DFT results

hybrid DFT (HSE06) predicts that a Ga dangling bond (backed by three N) near the interface of SiO2 on the polar faces of Al0.25Ga0.75N (0.6 Å into the Al0.25Ga0.75N from interface 1, the metal face, (0001), of Al0.25Ga0.75N against SiO2, total charge 0, reaction: Ga• + HF → Ga-F + H) (remark: one path at one site in one model; the released atom ends up bonded, not free; an end point may not be fully relaxed; the path dips below its end; not checked against measurements) has an energy of the final state relative to the neutral dangling bond alone and HF in the gas of -1.46 eV.